We ran DFT (r2SCAN) on GaMgSrLiSe4 (I-4, no. 82) and found that its magnetic moment is 0.00 μ_B/atom.
When Ga2ZrTe4 (R3m) is calculated with rev-vdW-DF2, the magnetic moment is 0.00 μ_B/atom.
We ran DFT (r2SCAN) on ZnRh2Ca2 (Immm, no. 71) and found that its magnetic moment is 0.00 μ_B/atom.
When Ga3Mn5 (Cmmm, no. 65) is calculated with DFT (r2SCAN), the magnetic moment is 0.00 μ_B/atom.
When LiInSe2 (lithium indium selenide) (Fd-3m, no. 227) is calculated with DFT (r2SCAN), the magnetic moment is 0.00 μ_B/atom.
We ran DFT (r2SCAN) on Y5HfN6 (C2/m) and found that its magnetic moment is 0.00 μ_B/atom.
We ran DFT (r2SCAN) on Al4ZnPtAs4 (I-4, no. 82) and found that its magnetic moment is 0.00 μ_B/atom.
We ran DFT (r2SCAN) on W2Si (I4/mcm, no. 140) and found that its magnetic moment is 0.00 μ_B/atom.
When VCu2Br5 (Cm, no. 8) is calculated with DFT (r2SCAN), the magnetic moment is 0.25 μ_B/atom.
We ran DFT (r2SCAN) on Nb6AsSeS6 (P-6, no. 174) and found that its magnetic moment is 0.00 μ_B/atom.
When Ca15Ge9O32 (P1, no. 1) is calculated with DFT (r2SCAN), the magnetic moment is 0.00 μ_B/atom.
When Ge2TeS (P63mc) is calculated with DFT (r2SCAN), the magnetic moment is 0.00 μ_B/atom.
When WBS4 (P21) is calculated with r2SCAN+rVV10, the magnetic moment is 0.00 μ_B/atom.
When Sr6C32F7 (R3) is calculated with DFT (r2SCAN), the magnetic moment is 0.00 μ_B/atom.
We ran r2SCANh on NaDyO2 (I41/amd) (remark: 4f moments left out) and found that its magnetic moment is 0.00 μ_B/atom.
We ran r2SCAN+rVV10 on WBe3N4 (P63mc, no. 186) and found that its magnetic moment is 0.00 μ_B/atom.